Compound & Space group & Case & Functional & Remark & Formation energy with Fermi level at valence band top (charge +1) [eV] & Formation energy with Fermi level at valence band top (charge 0) [eV] & Formation energy with Fermi level at valence band top (charge -1) [eV] & Formation energy with Fermi level at valence band top (charge -2) [eV] & Formation energy with Fermi level at valence band top (charge -3) [eV] & Formation energy with Fermi level at valence band top (charge -4) [eV] \\
\hline
ZrO2 & Pca21 & Pd on Zr's site, in the growth that favours it most, with chemical potentials relative to the elements of -0.08 eV for Pd and -8.99 eV for Zr & r2SCAN with HSE06 band edges & not checked against measurements & 1.12 & 2.04 & 4.18 & 6.98 & 10.77 & 14.85 \\